Computed values

low-density amorphous structure of InGaZnO4 at 4.75 grams per cubic centimetre, O atom (bonded to 2 Ga and 1 Zn; 3.68 Å from the defect) at an O vacancy holding two H (charge +2; as one H on metal and a hydroxyl; the missing O was bonded to 2 In and 1 Ga; nearest metals Ga at 1.7 Å, In at 2.0 Å, In at 2.4 Å, Ga at 3.3 Å and Zn at 3.8 Å) | r2SCAN meta-GGA (remark: not checked against measurements; a learned potential made the glass; without the cell's charged background, about 0.2 eV higher per unit of positive charge; with the core hole its sign may differ) | O 1s binding energy shift in the initial-state approximation, relative to the O mean in the pristine film 0.36 eV | initial-state O 1s core-level shift (CLS) from the same atom's binding energy in the pristine structure 0.20 eV